Calculated properties

| compound | space group | system | method | remark | energy of the true interstitial above the lowest form, where it takes a host atom's site [eV] |
|---|---|---|---|---|---|
| titanium disilicide (TiSi2) | No. 70 | migration of the Nb interstitial, lattice constants ordered as a < b < c | optB86b-vdW on r²SCAN geometries | not checked against measurements | 0.44 |
| titanium monosilicide (TiSi) | No. 62 | migration of the W interstitial, lattice constants b < c < a | r2SCAN meta-GGA | not checked against measurements | 0.80 |
| MoP | P-6m2 | W migration by the interstitial mechanism | PBEsol on r²SCAN geometries | not checked against measurements | 0.04 |
| Ta5N6 | No. 193 | migration of the In interstitial | PBEsol on r²SCAN geometries | not checked against measurements | 0.00 |